r2SCAN gives ScHfZn6 (space group Amm2) a second-order elastic constant C11 of 197 GPa, a second-order elastic constant C12 of 79.0 GPa, a second-order elastic constant C13 of 49.8 GPa, a second-order elastic constant C22 of 115 GPa, a second-order elastic constant C23 of 92.3 GPa and a second-order elastic constant C33 of 167 GPa. r2SCAN predicts that Ni3Ba2As4 (space group Fmmm, #69) has a ħω_p of 2.34 eV, a r.m.s. Fermi speed of 3.06 ×10⁵ m/s, a product of electrical resistivity ρ and carrier mean free path λ of 29.2 ×10⁻¹⁶ Ω m², a ħω_p,min of 0.50 eV, a Drude plasma energy (maximum over directions) of 3.01 eV and a product of resistivity and electron mean free path along the most favourable axis of 17.6 ×10⁻¹⁶ Ω m². r2SCAN predicts that AuPt4La2Ge3 (space group P-4m2, #115) has an energy width ΔE of the hyperbolic window of 0.00 eV and a mean imaginary dielectric constant ε₂ due to interband transitions at wavelengths of 800 to 2500 nm of 33. r2SCAN predicts that ZnRh4Ti3 (space group P4/mmm, #123) has a 3d-projected electron count per Ti site in the occupied bands of 2.8, a centroid of the occupied Ti 3d PDOS (EF = 0) of -3.05 eV, a 4d-projected electron count per Rh site in the occupied bands of 8.4, a centroid of the occupied Rh 4d PDOS (EF = 0) of -3.50 eV, a 3d-projected electron count per Zn site in the occupied bands of 10 and a centroid of the occupied Zn 3d PDOS (EF = 0) of -7.49 eV.